r2SCAN+rVV10 gives lanthanum and scandium co-doped monoclinic ZrO$_{2}$ (P21/c) on 6.25% and 6.25% of cation sites respectively, with 3.12% of O sites vacant for charge compensation (stress-free, Zr$_{28}$La$_{2}$Sc$_{2}$O$_{62}$ SQS supercell, one configuration) an average Born effective charge of La of 4.26 e, an average Born effective charge of Zr of 5.25 e, an average Born effective charge of Sc of 3.94 e and an average Born effective charge of O of -2.63 e.